Computed values

- hexagonal MnSr3N3 (space group P63/m): r2SCAN meta-GGA orbital-resolved DOS at EF for Sr 4d (eV⁻¹ per Sr atom) 0.15, orbital-resolved DOS at EF for Mn 3d (eV⁻¹ per Mn atom) 1.25, orbital-resolved DOS at EF for N 2p (eV⁻¹ per N atom) 0.45